L21 InLaAg2 by hybrid DFT (HSE06) -> density of states within about 0.2 eV of the Fermi level 0.301 states/eV per atom, mean Fermi velocity 7.322 10⁵ m/s
tetragonal Ba2V2Se2OF2 (I4/mmm), uniaxial strain ∥ [100]: +1.5% by hybrid DFT (HSE06) (remark: not the ground state) -> largest spin moment on one atom 2.408 μB, energy relative to the unstrained cell 1.627 meV/atom, uniaxial stress, positive in tension 1.765 GPa